DFT results

* InSbSeTe2 (space group R3m, rhombohedral), at the lattice parameters of BiSbSeTe2: PBE+D3(BJ) mean distance to the closest neighbouring atom 2.953 angstrom, avg. NN distance at the In site (6 neighbors) 2.944 angstrom
* NiPtSi2 (space group Pmc21, orthorhombic), shear strain of +3% between the [100] and [010] directions: PBEsol mean distance to the closest neighbouring atom 2.312 angstrom, minimum first-shell distance around Si 2.285 angstrom, maximum first-shell bond length around silicon 2.787 angstrom
* Mo2S2SeTe (space group P3m1), -3% biaxial strain in the (0001) plane, other dimensions held: rev-vdW-DF2 mean distance to the closest neighbouring atom 2.474 angstrom, minimum first-shell distance around Se 2.522 angstrom, maximum first-shell bond length around selenium 2.522 angstrom
* HfZrPb2O6 (space group P4/mmm, tetragonal), at the lattice parameters of Pb2ZrTiO6: PBEsol mean distance to the closest neighbouring atom 2.180 angstrom, avg. NN distance at the Hf site (6 neighbors) 2.016 angstrom